Calculated properties

r2SCAN+rVV10 run on GaOF (Pnma) finished: crystallographic density Dx = 5.17 g/cm^3, signed distance to the hull of all other phases (positive above) = 27 meV/atom, E_coh = 4.73 eV atom⁻¹
DFT-r2SCAN run on Pt10As3Te17 (P1) finished: crystallographic density Dx = 9.63 g/cm^3, signed distance to the hull of all other phases (positive above) = 51 meV/atom, E_coh = 3.87 eV atom⁻¹, total density of states (TDOS) at EF = 0.22 per eV per atom
DFT-r2SCAN run on SiP (R3m) finished: crystallographic density Dx = 2.29 g/cm^3, E_coh = 4.21 eV atom⁻¹; vs experimental value: SiP (Cmc21): density = 2.4 g/cm³ (powder)
DFT-r2SCAN run on CsBa4Hf2Ta3O16 (P4/mmm) finished: crystallographic density Dx = 7.69 g/cm^3, signed distance to the hull of all other phases (positive above) = 27 meV/atom, E_coh = 6.83 eV atom⁻¹
DFT-r2SCAN run on Ni₆IrSb (Fm-3m, No. 225) finished: crystallographic density Dx = 11.43 g/cm^3, signed distance to the hull of all other phases (positive above) = 78 meV/atom, E_coh = 4.70 eV atom⁻¹, total density of states (TDOS) at EF = 0.93 per eV per atom
DFT-r2SCAN run on Sr2BiInO6 (P21/c) finished: crystallographic density Dx = 6.95 g/cm^3, signed distance to the hull of all other phases (positive above) = -27 meV/atom, E_coh = 4.69 eV atom⁻¹
DFT-r2SCAN run on V₇S₈ (P-1, No. 2) finished: crystallographic density Dx = 4.14 g/cm^3, signed distance to the hull of all other phases (positive above) = 49 meV/atom, E_coh = 5.02 eV atom⁻¹; vs experimental value: V7S8 (eliopoulosite, P3221): density = 4.545 g/cm³ (single crystal, natural, about 6% Ni, Fe, Co, Mo for V, X-ray density)
rev-vdW-DF2 run on Si₁₅As₁₆P₂S₁₅ (P1, No. 1) finished: crystallographic density Dx = 3.28 g/cm^3, signed distance to the hull of all other phases (positive above) = 103 meV/atom
r2SCAN+rVV10 run on In₂Zr₅Te₈ (C2/m, No. 12) finished: crystallographic density Dx = 6.55 g/cm^3, signed distance to the hull of all other phases (positive above) = 174 meV/atom, E_coh = 4.45 eV atom⁻¹, total density of states (TDOS) at EF = 0.40 per eV per atom
r2SCAN+rVV10 run on ZnInGaSnAs₂P₂ (P-42₁m, No. 113) finished: crystallographic density Dx = 5.06 g/cm^3, signed distance to the hull of all other phases (positive above) = 26 meV/atom, E_coh = 3.32 eV atom⁻¹
DFT-r2SCAN run on Tl₂HfO₃ (Pnma, No. 62) finished: crystallographic density Dx = 8.04 g/cm^3, signed distance to the hull of all other phases (positive above) = 58 meV/atom, E_coh = 5.36 eV atom⁻¹
DFT-r2SCAN run on Be24C9N4 (I4/mmm) finished: crystallographic density Dx = 2.33 g/cm^3, signed distance to the hull of all other phases (positive above) = 36 meV/atom, E_coh = 5.32 eV atom⁻¹
DFT-r2SCAN run on MnNb₃O₄ (Pm-3n, No. 223) finished: crystallographic density Dx = 6.75 g/cm^3, signed distance to the hull of all other phases (positive above) = 98 meV/atom, E_coh = 6.32 eV atom⁻¹, total density of states (TDOS) at EF = 0.22 per eV per atom
DFT-r2SCAN run on DyPt₃Si₂ (C2/m, No. 12) finished: crystallographic density Dx = 13.35 g/cm^3, signed distance to the hull of all other phases (positive above) = -9 meV/atom, total density of states (TDOS) at EF = 0.45 per eV per atom
DFT-PBEsol run on Zn₂Al (P-3m1, No. 164) finished: crystallographic density Dx = 5.88 g/cm^3, signed distance to the hull of all other phases (positive above) = 15 meV/atom, total density of states (TDOS) at EF = 0.25 per eV per atom
DFT-r2SCAN run on Al₄SiO₈ (P2₁/c, No. 14) finished: crystallographic density Dx = 4.06 g/cm^3, E_coh = 6.36 eV atom⁻¹; vs experimental value: Al4SiO8 (2:1 mullite, Pbam): density = 3.125 g/cm³ (298 K, X-ray diffraction)
DFT-r2SCAN run on Zn₄TeSeS₂ (I-4, No. 82) finished: crystallographic density Dx = 4.93 g/cm^3, signed distance to the hull of all other phases (positive above) = 31 meV/atom, E_coh = 2.89 eV atom⁻¹
DFT-PBEsol run on BaNi₂P₄ (Cccm, No. 66) finished: crystallographic density Dx = 5.26 g/cm^3, signed distance to the hull of all other phases (positive above) = 16 meV/atom, total density of states (TDOS) at EF = 0.38 per eV per atom
DFT-r2SCAN run on Co3NiGe4 (Pm) finished: crystallographic density Dx = 8.35 g/cm^3, signed distance to the hull of all other phases (positive above) = 6 meV/atom, E_coh = 4.43 eV atom⁻¹, total density of states (TDOS) at EF = 0.14 per eV per atom
DFT-r2SCAN run on CaY15In15SiO48 (P1) finished: crystallographic density Dx = 6.34 g/cm^3, signed distance to the hull of all other phases (positive above) = 66 meV/atom, E_coh = 5.83 eV atom⁻¹
DFT-r2SCAN run on Cs₁₁La₁₃N₂Se₁₈S₅ (Pm, No. 6) finished: crystallographic density Dx = 4.83 g/cm^3, signed distance to the hull of all other phases (positive above) = 42 meV/atom, E_coh = 4.65 eV atom⁻¹
B3LYP run on Cd₇GaSi₇BAs₁₂P₄ (P1, No. 1) finished: crystallographic density Dx = 4.62 g/cm^3, signed distance to the hull of all other phases (positive above) = 80 meV/atom
r2SCAN+rVV10 run on Na₂SrTeI₂ (Ibam, No. 72) finished: crystallographic density Dx = 4.11 g/cm^3, signed distance to the hull of all other phases (positive above) = 29 meV/atom, E_coh = 3.23 eV atom⁻¹
DFT-r2SCAN run on NaMg₂Sc₂Zr₂N₃ (P-3m1, No. 164) finished: crystallographic density Dx = 3.77 g/cm^3, signed distance to the hull of all other phases (positive above) = 84 meV/atom, E_coh = 5.04 eV atom⁻¹, total density of states (TDOS) at EF = 0.47 per eV per atom
DFT-r2SCAN run on KScTe₂ (I4/mcm, No. 140) finished: crystallographic density Dx = 3.93 g/cm^3, signed distance to the hull of all other phases (positive above) = 151 meV/atom, E_coh = 3.69 eV atom⁻¹
DFT-r2SCAN run on CuTl2Pb2 (P4bm) finished: crystallographic density Dx = 11.01 g/cm^3, signed distance to the hull of all other phases (positive above) = 131 meV/atom, E_coh = 2.63 eV atom⁻¹, total density of states (TDOS) at EF = 0.50 per eV per atom
DFT-r2SCAN run on ScZn (Pm-3m, No. 221) finished: crystallographic density Dx = 4.95 g/cm^3, signed distance to the hull of all other phases (positive above) = 43 meV/atom, E_coh = 3.11 eV atom⁻¹, total density of states (TDOS) at EF = 0.76 per eV per atom
DFT-r2SCAN run on CsPd₄S₂ (Cmmm, No. 65) finished: crystallographic density Dx = 7.11 g/cm^3, signed distance to the hull of all other phases (positive above) = 45 meV/atom, E_coh = 3.82 eV atom⁻¹, total density of states (TDOS) at EF = 0.83 per eV per atom
DFT-r2SCAN run on ordered BeSe₀.₇₅S₀.₂₅ (Pmn2₁, No. 31) finished: crystallographic density Dx = 3.84 g/cm^3, signed distance to the hull of all other phases (positive above) = 14 meV/atom, E_coh = 4.21 eV atom⁻¹
r2SCAN+rVV10 run on Y₂BeTe₄ (Pnma, No. 62) finished: crystallographic density Dx = 5.15 g/cm^3, signed distance to the hull of all other phases (positive above) = 59 meV/atom, E_coh = 4.50 eV atom⁻¹
DFT-r2SCAN run on GaTi4N3 (P63/mmc) finished: crystallographic density Dx = 5.64 g/cm^3, signed distance to the hull of all other phases (positive above) = -19 meV/atom, E_coh = 6.15 eV atom⁻¹, total density of states (TDOS) at EF = 0.17 per eV per atom
r2SCAN+D4 run on Li3Ag14HBr18 (P31m) finished: crystallographic density Dx = 4.97 g/cm^3, signed distance to the hull of all other phases (positive above) = 73 meV/atom